Simulation summary

According to DFT (r2SCAN), the (120) face of triclinic VAl₁₅Y₁₆O₄₈ (space group #2) has a surface energy σ of 1.7 J/m^2.
At the r2SCAN+rVV10 level, monoclinic TcCr₂Se₄ (space group #12) (remark: the magnetic order is undecided) shows a largest atom-resolved magnetic moment of 3.00 μB, a magnetization of 0.44 T, an absolute spin polarisation at the Fermi level of 79 % and a lowest energy among non-FM spin configurations, referenced to FM of 1 meV per magnetic atom.